compound & case & method & remark & gallium-71 quadrupolar coupling C_Q [MHz] & EFG asymmetry parameter η \\
\hline
a-InGaZnO$_4$ (cooling rate 270 K/ps) & Ga atom (bonded to 4 O at 1.81 to 1.94 Å), quenched structure 3, no defects & r²SCAN & such values missed their lab check; a learned potential made the glass & 22.7 & 0.37 \\
am-Ga$_2$O$_3$ & Ga atom (bonded to 4 O; 2.95 Å from the defect) at interstitial H (charge -1; as a hydroxyl; nearest metals Ga at 2.6 Å, Ga at 2.6 Å, Ga at 2.8 Å, Ga at 2.9 Å and Ga at 3.1 Å) & r²SCAN & such values missed their lab check; a learned potential made the glass; metals trap two of the electrons, and in HSE06 such forms are almost never as stable as charge +1; includes a lasting rearrangement of the glass; the sign means little, as η is near 1 & -23.1 & 0.90 \\